Simulation summary

| crystal | symmetry | case | functional | remark | result |
|---|---|---|---|---|---|
| reaction HBr* → Br* + H* on Si-terminated tetragonal WSi<sub>2</sub>(112) precovered with 6.4 Br per nm² | - | A = 1.24 nm² | harmonic transition-state theory on RPBE//rev-vdW-DF2 | the layer has a lower arrangement that the search missed; the surface itself rearranges | log10 of the reaction probability per collision from the gas (300 °C, if the layer doesn't block it) -11.1 |
| aqueous conversion of [ReO3(C2HO4)(H2O)2] (distorted octahedral, singlet, ligand bound by 1 carboxyl O, protonated at carboxyl O) to [ReO2(C2O4)(OH)(H2O)] (octahedral, singlet, ligand bound by 2 carboxyl O) | - | balanced by liquid water; ligand, in any protonation state: oxalate | ωB97M-V/SMD//B3LYP-D4 with no outer waters | not checked against measurements | standard Gibbs energy change at 25 °C 3.0 kJ/mol |
| intermetallic NiAl | Pm-3m | Sn diffusion via vacancies, from substitutional Sn on the Ni sublattice plus an Ni vacancy, the most stable pair having Sn on an Al site | r2SCAN | - | Bader charge of Sn (in the lowest state) -0.22 e; magnetic moment of Sn (in the lowest state) 0 μB; relaxation volume (in the lowest state) 10.6 Å³; shortest Sn-Ni distance (in the lowest state) 2.51 Å; shortest Sn-Al distance (in the lowest state) 2.78 Å |
| amorphous phase of In-Ga-Zn-O with 2:3:1 cation stoichiometry | - | H atom (of a hydroxyl; nearest O at 0.990 and 1.73 Å; its O has Ga at 1.89 Å (which has 4 O), In at 2.14 Å (4 O)) at an O vacancy holding two H (charge +2; as one H on metal and a hydroxyl; the missing O was bonded to 1 In and 2 Ga; nearest metals Ga at 1.8 Å, In at 2.2 Å, Ga at 2.5 Å, Ga at 3.4 Å and Ga at 3.8 Å) | LAK on r2SCAN geometries | such values missed their lab check, which had only other elements; a learned potential made the glass | quadrupole coupling C_Q of ²H 0.214 MHz; field-gradient asymmetry η 0.08 |
| a-InGaZnO<sub>4</sub> terminated by OH at an areal density of 6.9 nm⁻² | - | band of the Si-H stretch of SiH3 bonded to O (the 2nd highest in wavenumber of 3 such; one mode per cell) at the reacting site before the step O-H* + O-SiH3* → (O)2SiH2* + H2 (earlier: SiH3(NiPr2) binds at O-H and loses NiPr2 as HNiPr2), simulation cell of 1.2 nm² | PBEsol | such values missed their lab check in r2SCAN+rVV10; one small patch, and a learned potential made the glass | harmonic wavenumber 2115 cm-1 |
| monoclinic HfO2 | P21/c | S on O's site next to interstitial Cu, charge +1, on the O site with 3 Hf at 2.04 to 2.14 Å, atom: S with 1 Cu at 2.20 Å, 5 Hf at 2.41 to 3.16 Å and 5 O at 2.66 to 2.85 Å, part of the defect | r2SCAN ΔSCF | such values missed their lab check, which had only other elements | core-level S 2p binding-energy shift (relative to S on O's site at charge 0) 0.78 eV; initial-state part of the S 2p shift (relative to S on O's site at charge 0) 0.84 eV; final-state (screening) part of the S 2p shift (relative to S on O's site at charge 0) -0.06 eV |
| alpha-Al<sub>2</sub>O<sub>3</sub> | - | Be dopant on an Al site (Be<sub>Al</sub>), charge +2, spin 3/2, about C3 symmetry, nucleus: Al with 6 O at 1.85 to 1.97 Å, 1.92 Å from the atom with the most spin, mean of 3 alike | DD-PBE0 on HSE06 geometries | the sign means little, as η is near 1 | quadrupole coupling eQVzz/h of ²⁷Al -3.27 MHz |
| gas-phase abstraction from BCl<sub>3</sub> by GeH<sub>3</sub> to form BCl<sub>2</sub> and GeH<sub>3</sub>Cl | - | - | CCSD(T)//ωB97X-D3(BJ) | the same calculation in ωB97M-V missed its lab check on activation energies; its basis overbinds saddles with such heavy atoms, so the barrier is probably too low | activation enthalpy at 298 K (from separated reactants, doublet path) 92.6 kJ/mol |